Calculated properties

tetragonal Ba₂RuMgN [P4/mmm] by GGA-PBEsol (remark: without LO-TO splitting) -> highest-frequency Γ mode without LO–TO splitting 644 1/cm
hexagonal Ta₆FeBi₂ [P6̄2m] by HSE06 (remark: without LO-TO splitting) -> highest-frequency Γ mode without LO–TO splitting 242 1/cm
tetragonal WSi₈ [I4/mmm] by MACE-MPA-0 (machine-learned potential) (remark: without LO-TO splitting) -> highest-frequency Γ mode without LO–TO splitting 324 1/cm
CdAl2C [P63/mmc] by GGA-PBEsol (remark: without LO-TO splitting) -> highest-frequency Γ mode without LO–TO splitting 597 1/cm
Sn5SiC4 [Cm] by PET-MAD-S 1.6 (machine-learned potential) (remark: without LO-TO splitting) -> highest-frequency Γ mode without LO–TO splitting 1167 1/cm
Cu4Se3 [I41/amd] by MACE-MPA-0 (machine-learned potential) (remark: without LO-TO splitting) -> highest-frequency Γ mode without LO–TO splitting 295 1/cm
orthorhombic Ru₃PtPdNi₇ [Fmmm] by PET-OMat-S (machine-learned potential) (remark: without LO-TO splitting) -> highest-frequency Γ mode without LO–TO splitting 267 1/cm
tetragonal Hf₂RuNiBi₂ [I4̄2d] by LC-ωPBE (remark: without LO-TO splitting) -> highest-frequency Γ mode without LO–TO splitting 253 1/cm